Q: What does r2SCAN+rVV10 give for the reaction Si-H + HBr → Si-Br + H2 of one molecule with one Si-H bond in hydrogenated amorphous silicon, with 10% H (modelled as H12Si108) (at one 1.5 Å bond picked for a low product, with the attacked Si bonded to 1 H and 3 Si, and the leaving H to 1 Si) (remark: barely checked against measurements; a learned potential made the glass; probably about 0.2 eV too low, to judge by coupled cluster on molecules)?
A: The energy barrier relative to the most stable pre-reaction complex at the bond is 0.67 eV.

Q: What does B2GP-PLYP-D3(BJ)//ωB97X-D3(BJ) give for the gas-phase dissociative ionization e⁻ + PdCpH → PdH⁺ + Cp + 2 e⁻ (remark: not checked against measurements)?
A: The thermochemical threshold at 0 K is 10.91 eV.

Task: estimate the r2SCAN+rVV10 result for an unsupported 4-cation-layer (100) slab cleaved from ferroelectric o-HfO2 (Pca21) (polar axis: c, adsorbed H2O: 2 per face, cell area: 25 Å²) (remark: not checked against measurements).
Answer: energy above the monoclinic bulk (space group P21/c), with H2O referenced to the free molecule at 0 K 23.7 meV per cation

Q: What does harmonic transition-state theory on rev-vdW-DF2 give for H loss from SiH3CH3* to give SiH2CH3* and H* on the Si-terminated (10-12) facet of TaSi2 already carrying 6.5 I adatoms per nm² (slab area 1.53 × 10⁻¹⁴ cm² per cell) (remark: this method missed its lab check on clean surfaces' barriers; the surface itself rearranges; an adsorbed state may be short-lived; the barrier may be far too high, as the path may not begin at the reactant's lowest pose; the layer rearranges into a higher form than its reference, and a lower one may exist; the search may have missed a lower arrangement of the layer; the barrier may be far too high, as the top wasn't joined to the reactant; getting through the layer probably has a higher barrier; no saddle, as the path falls straight to the products)?
A: The log₁₀ of the forward rate constant kf (s⁻¹) at 200 °C is -1.8, the log₁₀ of the forward rate constant kf (s⁻¹) at 300 °C is 0.2 and the log₁₀ of the forward rate constant kf (s⁻¹) at 400 °C is 1.6.

Q: What does HSE06 give for a vacancy on the Si site near the interface of HfO2/SiO2 on Si0.75Ge0.25(001) pseudomorphic to Si (7.3 Å into the Si0.75Ge0.25 from interface 4, the lower (001) face of Si0.75Ge0.25 against SiO2, at a site bonded to 1 Ge + 3 Si, Fermi level at the VBM of Si0.75Ge0.25, against Si) (remark: one site in one model; includes a wider rearrangement of the stack; the carrier is trapped on other atoms nearby; not checked against measurements)?
A: The formation energy of the defect with charge q = +1 is 3.63 eV.

Task: estimate the TASK result for a vacancy on an As site with O incorporated, near the interface of Al2O3 on GaAs(001) with As termination (0.7 Å into the GaAs from its upper (001) interface with Al2O3, arsenic-terminated (interface 1)) (remark: one site in one model; a metastable level in HSE06; the same calculation in HSE06 missed its lab check).
Answer: energy of the +1/0 transition level relative to the valence-band edge of GaAs 0.61 eV and energy of the 0/-1 transition level relative to the valence-band edge of GaAs 0.15 eV

Q: What does r2SCAN on r2SCAN+rVV10 geometries give for one NH3 molecule in amorphous Si40O70 cell representing SiOₓ at x = 1.75 (remark: not checked against measurements; the glass is a bond-switching model; in some cells a lower path may be missing)?
A: The energy barrier for permeation from the gas phase to the highest saddle point on the most favourable path through the glass, median across 5 simulation cells is 0.66 eV and the median percolation barrier for diffusion through 5 glass cells, each measured from its deepest site is 1.10 eV.

Task: estimate the PBEsol on HSE06 geometries result for a Te–F defect pair (Te_Si–F_i) in diamond cubic Si (charge 0, spin 1/2, about C3v symmetry, nucleus: Te with 4 Si at 2.61 to 2.90 Å, part of the defect, 2.61 Å from the atom with the most spin) (remark: the cell is far too small for this state; sensitive to the k-mesh; the isotropic part lacks core polarization; in a test radical the isotropic part was over 25% off the all-electron value).
Answer: A_iso(¹²⁵Te) -1309 MHz and anisotropic ¹²⁵Te hyperfine constant b (A∥ = a + 2b) -25.9 MHz

Task: estimate the PBEsol result for Ta diffusion in bulk Mo (remark: the same calculation in r2SCAN missed its lab check).
Answer: migration energy of the Ta–vacancy pair on Mo sites 1.32 eV

Q: What does HSE06 (partly with r2SCAN force constants) + T-matrix and Boltzmann transport give for a Na substitutional (Na_Ge) in diamond-cubic Ge (net charge -3, off-centre Na in the optimised geometry, akin to an interstitial with an adjacent vacancy, scattering by mobile carriers omitted) (remark: the same calculation in r2SCAN missed its lab check on dopants that give free carriers; from a small supercell, whose images affect the defect strongly; rough, as an atom is too loosely held to be harmonic)?
A: The lattice contribution to the thermal conductivity at 300 K with 1 × 10¹⁷ defects per cm³ is 66.2 W/m·K, the lattice thermal conductivity at 300 K for a defect concentration of 1 × 10¹⁸ cm⁻³ is 64.2 W/m·K, the kL (300 K, defect conc. 1e19 cm⁻³) is 52.3 W/m·K and the phonon thermal conductivity at 300 K and a defect density of 1 × 10²⁰ cm⁻³ is 26.2 W/m·K.

Task: estimate the G0W0@ωB97X-D3(BJ)//ωB97X-D3(BJ) result for gaseous SbH2(OEt) (name: ethoxodihydridoantimony) (remark: not checked against measurements).
Answer: negative of the energy of occupied level 8 relative to vacuum, counted from the highest, degenerate levels grouped 15.5 eV, negative of the energy of occupied level 9 relative to vacuum, counted from the highest, degenerate levels grouped 16.1 eV, negative of the energy of occupied level 10 relative to vacuum, counted from the highest, degenerate levels grouped 18.7 eV, negative of the energy of occupied level 11 relative to vacuum, counted from the highest, degenerate levels grouped 20.2 eV, negative of the energy of occupied level 12 relative to vacuum, counted from the highest, degenerate levels grouped 24.0 eV and negative of the energy of occupied level 13 relative to vacuum, counted from the highest, degenerate levels grouped 30.3 eV

Task: estimate the r2SCAN+rVV10//rev-vdW-DF2 result for the reaction SiH3CH3* → CH3* + SiH3* on Si-terminated CoSi2(111) precovered with 6.3 CH2CHCH2 per nm² (1.12 nm² cell) (remark: the same calculation in rev-vdW-DF2 missed its lab check on clean surfaces' barriers; the surface itself rearranges; the barrier may be too high, as the path starts above the reactants' lowest state; a structure isn't fully relaxed; the layer rearranges into a higher form than its reference, and a lower one may exist; the search may have missed a lower arrangement of the layer; the barrier may be too low, as DFT didn't follow the whole path).
Answer: reaction barrier measured from the adsorbed reactant 3.45 eV

Q: What does HSE06 give for As on O's site in rutile SnO2 [P42/mnm] (with the pure elements as reservoirs) (remark: an unsure finite-size correction; not checked against measurements)?
A: The defect formation enthalpy with the Fermi energy at midgap is 3.16 eV, the thermodynamically stable charge state at EF = E_VBM + Eg/2 is 5 e and the ΔEf(q = +5) with the Fermi energy at the VBM is -3.99 eV.

Q: What does ωB97X-D3(BJ) give for the product complex of the gas-phase protolysis MnCp2 + CH3SH → Mn(CH3S)Cp + CpH (sextet)?
A: The r_Mn–C (bond cleaved in the reaction) is 2.70 angstrom, the Mn-C Mayer bond order (bond broken by the reaction) is 0.37, the r_H–S (bond cleaved in the reaction) is 2.57 angstrom, the H-S Mayer bond order (bond broken by the reaction) is 0.02, the separation of the manganese and sulfur atoms between which the reaction forms a bond is 2.30 angstrom and the Mayer bond order of the Mn–S bond formed in the reaction is 0.97.

Task: estimate the RPBE result for Mn substituting for Co at the coincidence interface of Si-terminated CoSi2(111) with N-terminated wurtzite AlN(000-1) (areal solute density 1/1.10 nm⁻², commensurate 9:13 surface cells, θ = 13.9°, ε(AlN) = 0.7%, 0.7%) (remark: the same calculation in r2SCAN missed its lab check; an idealized interface, with no sites tried inside the AlN; the conductor would break within itself first; includes a transfer of charge that parted faces wouldn't have).
Answer: Rice-Wang ΔW_sep per solute, solute retained on the cleaved AlN surface (< 0 embrittling) -0.60 eV

Task: estimate the DD-PBE0 on HSE06 geometries result for a Mn–Zn defect pair (Mn_Ga–Zn_Ga) in wurtzite GaN [P63mc, hexagonal] (charge -1, spin 2, about Cs symmetry, nucleus: Ga with 4 N at 1.92 to 1.96 Å, 3.16 Å from the atom with the most spin, mean of 2 alike) (remark: the isotropic part lacks core polarization).
Answer: Fermi contact term for ⁶⁹Ga 10.8 MHz and ⁶⁹Ga anisotropic hyperfine parameter b (A∥ = a + 2b) 0.75 MHz

Task: estimate the r2SCAN result for an O atom (bonded to 1 In and 3 Zn; 2.86 Å from the defect) at an O vacancy (charge 0; the missing O was bonded to 2 In and 2 Zn; nearest metals In at 1.7 Å, Zn at 1.7 Å, In at 2.4 Å, Zn at 2.7 Å and Zn at 3.1 Å) in a-InGaZnO (In:Ga:Zn = 5:1:6) (remark: such values missed their lab check; a learned potential made the glass; the sign means little, as η is near 1).
Answer: NQCC C_Q for ¹⁷O 2.94 MHz and EFG asymmetry parameter η 0.94

Q: What does HSE06 give for C substituting for O, with H added, near the a-Al2O3/a-InGa3Zn2O8 interface (1.8 Å into the a-InGa3Zn2O8 from interface 1) (remark: one site in one model; the passivant doesn't stay bonded at the defect)?
A: The net spin moment, q = +5 is 0.00 Bohr magnetons.

Task: estimate the LAK on r2SCAN geometries result for a Ga atom (bonded to 5 O; 3.20 Å from the defect) at an O vacancy holding one H (charge +1; as H on metal; the missing O was bonded to 1 In, 1 Ga and 2 Zn; nearest metals Ga at 1.9 Å, Zn at 2.3 Å, In at 2.5 Å, Zn at 2.6 Å and Ga at 3.2 Å) in a-InGaZnO (In:Ga:Zn = 3:2:1) (remark: such values missed their lab check; a learned potential made the glass; includes a lasting rearrangement of the glass).
Answer: ⁷¹Ga quadrupole coupling C_Q (eQV_zz/h) 17.4 MHz

Task: estimate the LAK ΔSCF on r2SCAN geometries result for a Zn atom (neighbours O at 1.95, 1.96, 2.01 and 2.06 Å; nearest metal Zn at 3.00 Å) in a-InGaZnO (In:Ga:Zn = 1:2:1) (no defects, quench #8) (remark: not checked against measurements; a learned potential made the glass).
Answer: Zn 2p core-level binding energy shift relative to the Zn average in the defect-free film 0.19 eV

Q: What does r2SCAN give for an O vacancy with added H and Cl near the interface of SiO2 on Si(001) (model 2) (Si side of interface 1, d = 0.8 Å) (remark: one site in one model; one charge is only metastable; the same calculation in HSE06 missed its lab check)?
A: The thermodynamic transition level ε(+2/+1) relative to the Si valence band maximum is -0.01 eV, the thermodynamic transition level ε(+2/0) relative to the Si valence band maximum is -0.59 eV and the thermodynamic transition level ε(+1/0) relative to the Si valence band maximum is -1.17 eV.

Task: estimate the LAK on r2SCAN geometries result for an O atom (bonded to 3 Ga and 1 Zn; 3.33 Å from the defect) at interstitial H (charge +1; as a hydroxyl; nearest metals Ga at 2.3 Å, Zn at 2.4 Å, Zn at 2.8 Å, Ga at 3.0 Å and Ga at 3.3 Å) in amorphous Ga-Zn oxide (Ga:Zn = 5:1) (remark: such values missed their lab check; a learned potential made the glass).
Answer: NQCC C_Q for ¹⁷O -1.90 MHz

Q: What does r2SCAN on r2SCAN+rVV10 geometries give for a Cl atom (bonded to 2 Zr of the surface) of reacted SiMe2Cl2 (split into C2H6ClSi (on O and Zr) and Cl (on Zr)) on pristine (-111) facet of m-ZrO2 (coverage = 0.75/nm2) (remark: other products may be lower)?
A: The ground-state q_Bader(Cl) is -0.73 e, the Bader charge on core-ionised Cl, counting the hole's positive charge is 0.00 e and the ΔN_Bader of the adsorbate (core-hole state minus ground state, overestimates charge transfer) is 0.23.

Q: What does harmonic transition-state theory on optB88-vdW//rev-vdW-DF2 give for the elementary step Al(CH3)2ClF* + RuF4* → Ru(CH3)F4* + Al(CH3)ClF* on Al/Ru-terminated RuAl(110) (remark: the same calculation in rev-vdW-DF2 missed its lab check on barriers; an adsorbate has partly split; only an estimate, as no saddle converged; further bonds break past the saddle)?
A: The lg(kf/s⁻¹) at 200 °C, site-normalised, unit coverages is 1.8, the lg(kf/s⁻¹) at 300 °C, site-normalised, unit coverages is 3.9 and the lg(kf/s⁻¹) at 400 °C, site-normalised, unit coverages is 5.3.